cubic In7Te [Fm-3m]
functional: r²SCAN
volume: 27.8 Å³/atom